First-principles data

| Compound | Case | Theory | Remark | Result |
|---|---|---|---|---|
| C2 on θ-CuAl₂(101), Al/Cu termination | - | rev-vdW-DF2 | this method missed its lab check; the surface itself rearranges | formation energy (against CH4(g) and H2(g)) 4.19 eV |
| an As vacancy near the interface of pseudomorphic Al0.25Ga0.75As on GaAs(001) | 9.2 Å into the GaAs from interface 1, at a site bonded to 4 Ga, Fermi level at the VBM of GaAs, against grey As | r²SCAN | one site in one model; not checked against measurements | formation energy (charge +3) 3.81 eV; formation energy (charge +2) 3.65 eV; formation energy (charge +1) 3.25 eV; formation energy (charge 0) 3.74 eV; formation energy (charge -1) 4.15 eV |
| H interstitial at the SiO₂/Si₀.₅Ge₀.₅(001) interface (Si₀.₅Ge₀.₅ strained to Si) | 0.6 Å into the amorphous SiO2 from interface 1, bonded to 1 Si at charge +1, bonded to 1 Si at charge -1, Fermi level at the VBM of Si0.5Ge0.5, against H2 molecules | r²SCAN | one site in one model; includes a wider rearrangement of the stack; its rebonding leaves an atom further out short of a bond; not checked against measurements | formation energy (charge 0) 0.26 eV; formation energy (charge -1) 0.79 eV |
| N-on-O substitutional defect near the amorphous HfO₂/amorphous InGaZn₄O₇ heterointerface | 4.0 Å into the amorphous InGaZn4O7 from interface 2, at a site bonded to 1 Ga + 2 Zn, Fermi level at the VBM of amorphous InGaZn4O7, against N2 molecules and O2 molecules | HSE06 | one site in one model; not converged with the cell's size; not checked against measurements | formation energy (charge +2) 0.50 eV; formation energy (charge -1) 6.65 eV |